DFT results

Compound & Symmetry & Method & Volume [Å³ per atom] \\
\hline
Rh7Pt & Fm-3m & DFT (r2SCAN) & 13.9 \\